Calculated properties

According to TASK on r2SCAN+rVV10 geometries, Re-substituted 2H-MoS2 (P63/mmc, 4.17% of Mo replaced, N_Re = 7.7×10²⁰ cm⁻³) (bulk layered crystal, periodic array of neutral dopants, at the undoped r2SCAN+rVV10 lattice, no spin-orbit coupling) (remark: not checked against measurements) has an energy of the conduction valley at K relative to the valley between Γ and K (undoped host) of -0.072 eV and a change on doping in the energy of the conduction valley at K relative to the valley between Γ and K of -0.008 eV.